monoclinic TlGeF2Br [P21/m] by rVV10 => CBM effective mass 0.67 mₑ
Fr3KBrCl3 [Amm2] by DFT-PBEsol => CBM effective mass 0.36 mₑ
orthorhombic PbSnTe2 [Amm2], isolated sheet, N = 3 layers by r2SCAN+rVV10 => CBM effective mass 0.12 mₑ
Sr3Al2O6 [I4/mmm] by r2SCAN+D4 => CBM effective mass 0.62 mₑ